Computed values

With r2SCAN ΔSCF, we obtain for Na on Sn's site in alpha-SnO in P4/nmm (charge -1, atom: Sn with 4 O at 2.16 to 2.28 Å, 3.4 Å from the defect) (remark: such values missed their lab check, which had only other elements) a Sn 3d core-level shift relative to the perfect crystal of -0.37 eV, an initial-state term of ΔEB(Sn 3d) (defective minus perfect crystal) of -0.37 eV and a final-state contribution to the Sn 3d core-level shift relative to the perfect crystal of 0.00 eV.
With PBEsol ΔSCF on r2SCAN geometries, we obtain for the Sn–Li complex (Sn_Ga–Li_Ga) in beta-gallium oxide (charge -1, on the Ga site with 6 O at 1.94 to 2.07 Å, atom: Sn with 6 O at 1.97 to 2.15 Å, part of the defect) (remark: such values missed their lab check, which had only other elements) a Sn 3d core-level binding energy shift relative to substitutional Sn on the Ga site in charge state +1 of -0.90 eV.
Calculations on the vacancy–Sn complex (V_In–Sn_In) in cubic indium phosphide in #216 (charge -2, atom: Sn with 4 P at 2.49 to 2.55 Å, part of the defect) with HSE06 ΔSCF on r2SCAN geometries (remark: such values missed their lab check, which had only other elements; one k-point can split like atoms by about 0.3 eV) yield a Sn 3d core-level binding energy shift relative to substitutional Sn on the In site in charge state +1 of -0.90 eV.
Calculations on the Li–Sn complex (Li_i–Sn_Ge) in diamond-cubic germanium in #227 (at the measured lattice, charge +1, atom: Sn with 4 Ge at 2.57 to 2.63 Å and 1 Li at 2.89 Å, part of the defect) with PBEsol ΔSCF on r2SCAN geometries (remark: such values missed their lab check, which had only other elements; one k-point can split like atoms by about 0.3 eV) yield a Sn 3d core-level binding energy shift relative to substitutional Sn on the Ge site in charge state 0 of 0.27 eV.